Calculations on Mg1 O5 Zn4 in Cm, No. 8 (+2% isotropic strain within the (100) plane) with rigid-ion Morse (force field) yield a cell volume per atom of 11.9 Å³/atom. Calculations on Al1 Co1 Cu2 in R$\bar{3}$m, No. 166 with PBEsol yield a net magnetic moment μ of 0.40 μB per atom.